| compound | space group | system | theory | result |
|---|---|---|---|---|
| Hf2Pt3Ni3 | P63/mmc | - | r2SCAN-L | density of states within about 0.4 eV of the Fermi energy 0.211 states/eV per atom |
| TiMn2S6 | - | V_S^{0} (next to 2 Mn and 1 Ti) in a sheet, 27-atom cell | GGA-PBEsol | work function 5.65 eV |
| LaIr2Al3 | P6/mmm | Al_Ir^{0}, 36-atom cell | HSE | density of states within about 0.4 eV of the Fermi energy 0.430 states/eV per atom |
| K2BaTa3O9 | P-3m1 | V_K^{0}, 30-atom cell | GGA-PBEsol | density of states within about 0.4 eV of the Fermi energy 0.122 states/eV per atom |